DFT results

r²SCAN run on cubic O₃Y₂, Bi substitutional on Y, charge 0, on the Y site with 6 O at 2.28 Å, atom: O with 3 Y at 2.24 to 2.34 Å and 1 Bi at 2.37 Å, 2.4 Å from the defect finished: O Bader charge q (ground state) = -1.42 e, O Bader charge variation ΔQ with respect to the perfect lattice = 0.05 e
r2SCAN on r2SCAN+rVV10 geometries run on SiO₂(101) (α-cristobalite, single SiOH: 4.9 nm⁻²), O atom (in C4H13N2O3Si; bonded to 2 O) of the adsorbed product of the step O-SiH(NMe2)2* + O3 → O-Si(NMe2)2(OOOH)* (earlier: SiH(NMe2)3 binds at O-H and loses NMe2 as HNMe2), surface coverage 0.61 nm⁻² (remark: the product may have lower forms; less sure, as electrons probably drifted into a level that the hole pulls down) finished: atoms-in-molecules (AIM) charge on O with the core vacancy present and its charge counted = 0.02 e, core-hole-induced increase in the adsorbate's Bader electron count (overestimates CT) = 0.13
r2SCAN on r2SCAN+rVV10 geometries run on wurtzite (B4) ZnO with a bare (101̄0) surface, surface O atom (bonded to H and 3 Zn; level with the adsorbate-free surface's top heavy atom) beside the adsorbed product of the step N2H4 → NHNH2* + H* (N2H4 dissociates at a bond to H), surface coverage 0.75 nm⁻² (remark: the product may have lower forms) finished: ground-state QTAIM charge of O = -1.31 e, atoms-in-molecules (AIM) charge on O with the core vacancy present and its charge counted = -1.02 e
r²SCAN run on monoclinic HfO₂, Sc substitutional on Hf paired with an O-site vacancy, charge -1, on the O site with 4 Hf at 2.14 to 2.25 Å, atom: O with 2 Hf at 2.02 to 2.10 Å and 1 Sc at 2.06 Å, 2.1 Å from the defect (remark: the vacancy's electrons may be shared out unevenly) finished: O Bader charge q (ground state) = -1.29 e, O Bader charge variation ΔQ with respect to the perfect lattice = 0.00 e
r2SCAN on r2SCAN+rVV10 geometries run on bare hexagonal La2O3(0001), surface O atom (bonded to 4 La; 0.7 Å below the adsorbate-free surface's top heavy atom) beside reacted SiHMe3 (split into C3H9Si (on O) and H (on La)), coverage 0.83 per nm² (remark: other products may be lower; a little less sure, as it converged slowly) finished: atoms-in-molecules (AIM) charge on O with the core vacancy present and its charge counted = -0.84 e